DFT results

Y₃ScC₂Te₂ (P3m1, No. 156) | DFT-HSE06 | calculated E_gap with SO coupling 0.00 eV
V₃NiRu₄ (I4/mmm, No. 139) | DFT-r2SCAN | reflectivity (450 nm) 65 % | reflectivity (550 nm) 65 % | reflectivity (633 nm) 67 % | reflectivity (650 nm) 67 %